Computed values

- YNbO₄ (#13), Pc starting geometry: GGA-PBE (remark: doubtful: it includes the strain energy of another functional's geometry) energy relative to the P2/c structure -0.02 meV/atom